Simulation summary

Measurements on unstrained AlSb (F-43m) find a smallest direct gap of 2.3 eV (300 K). PW91 gives B3 aluminum antimonide (under biaxial strain of +1% in the (001) plane) a calculated Eg (direct) of 1.264 eV.